First-principles data

Task: estimate the r2SCAN+rVV10 result for Bi_Ca in tetragonal calcium tungstate (I4₁/a, #88) (site fraction 1/8).
Answer: total spin moment m_s of the cell 1 μ_B and highest spin magnetic moment among all atomic sites 0.178 μ_B

Q: What does PBEsol give for P_O (site 2 of 3) in monoclinic strontium stannate (P2₁/m, #11) (site fraction 1/18)?
A: The total spin moment m_s of the cell is 1 μ_B and the highest spin magnetic moment among all atomic sites is 0.434 μ_B.

Q: What does PBEsol give for H_O (5-fold site) in orthorhombic Ca₂ZrO₄ (Pbam, #55) (site fraction 1/16) (remark: doubtful)?
A: The total spin moment m_s of the cell is 0.385 μ_B and the highest spin magnetic moment among all atomic sites is 0.058 μ_B.

Q: What does r2SCAN+D3(BJ)-ATM give for Nb_Ga in chalcopyrite silver gallium sulfide (I4̄2d, #122) (site fraction 1/8)?
A: The total spin moment m_s of the cell is 2 μ_B and the highest spin magnetic moment among all atomic sites is 1.196 μ_B.

Task: estimate the TASK result for Be_Si in orthorhombic magnesium silicon nitride (site fraction 1/8).
Answer: total spin moment m_s of the cell 1.998 μ_B and highest spin magnetic moment among all atomic sites 0.474 μ_B

Task: estimate the AM05 result for W_In in chalcopyrite copper indium diselenide (I4̄2d, #122) (site fraction 1/10).
Answer: total spin moment m_s of the cell 1.073 μ_B and highest spin magnetic moment among all atomic sites 0.758 μ_B

Task: estimate the PBEsol result for Zn_Ag in tetragonal silver lanthanum molybdate (I4̄, #82) (site fraction 1/4) (remark: doubtful).
Answer: total spin moment m_s of the cell 0.333 μ_B and highest spin magnetic moment among all atomic sites 0.047 μ_B

Task: estimate the PBEsol result for Mo_Ti in ilmenite nickel titanate (7.14% Mo substitution) (remark: not the ground state).
Answer: total spin moment m_s of the cell 26 μ_B and highest spin magnetic moment among all atomic sites 1.506 μ_B

Task: estimate the rev-vdW-DF2 result for I_Se (site 2 of 4) in trigonal ordered Hf₀.₅Zr₀.₅SnSe₄ (P3̄m1, #164) (site fraction 1/24) (remark: doubtful).
Answer: total spin moment m_s of the cell 0.085 μ_B and highest spin magnetic moment among all atomic sites 0.006 μ_B

Task: estimate the PBEsol result for Co_Cu (site 1 of 2) in kesterite CZTSe (I4̄, #82) (site fraction 1/8) (remark: doubtful: the moment doesn't fit the electron count, so bands are partly filled on this k-mesh).
Answer: total spin moment m_s of the cell 2.37 μ_B and highest spin magnetic moment among all atomic sites 1.785 μ_B

Q: What does r2SCAN+D4 give for a neutral As vacancy (site 1 of 5) in InGa2B2As5 (Cm) (30-atom cell)?
A: The total spin moment m_s of the cell is 1 μ_B and the highest spin magnetic moment among all atomic sites is 0.427 μ_B.

Q: What does r2SCAN+rVV10 give for neutral Cr_P in triclinic CrVP₂O₈F₂ (P1̄, #2) (28 atoms per supercell)?
A: The total spin moment m_s of the cell is 7 μ_B and the highest spin magnetic moment among all atomic sites is 2.455 μ_B.